Simulation summary

Crystal & Space group & Functional & Result \\
\hline
iron phosphide FeP₃ & Pnma & r2SCAN meta-GGA & density 4.38 g/cm³; energy above competing phases 36 meV/atom; cohesive energy 4.05 eV/atom; states at Fermi level 0.07 per eV per atom \\
AlTh₃Si₃H₂ & P6̄2m & r2SCAN meta-GGA & density 7.35 g/cm³; cohesive energy 5.06 eV/atom; states at Fermi level 0.372 per eV per atom \\
W₂BaTeO₉ & P2₁ & r2SCAN meta-GGA & density 7.02 g/cm³; energy above competing phases 8 meV/atom; cohesive energy 5.81 eV/atom \\
ordered Cs₀.₅K₀.₅MgF₃ & Fm3̄m & r2SCAN meta-GGA & density 4.03 g/cm³; energy above competing phases 43 meV/atom; cohesive energy 4.52 eV/atom \\
Ta-Ir compound TaIr & Pmma & r2SCAN meta-GGA & density 19.43 g/cm³; cohesive energy 8.15 eV/atom; states at Fermi level 0.80 per eV per atom \\
RbLi4Sb4 & Immm & r²SCAN+rVV10 & density 4.61 g/cm³; energy above competing phases 103 meV/atom; cohesive energy 2.52 eV/atom; states at Fermi level 0.25 per eV per atom \\
sodium indium arsenide Na₃In₂As₃ & Pmmn & r2SCAN meta-GGA & density 4.30 g/cm³; energy above competing phases 36 meV/atom; cohesive energy 2.59 eV/atom \\
Ca-Zn-Al compound CaZnAl & Imma & r2SCAN meta-GGA & density 3.62 g/cm³; energy above competing phases 15 meV/atom; cohesive energy 2.71 eV/atom; states at Fermi level 0.39 per eV per atom \\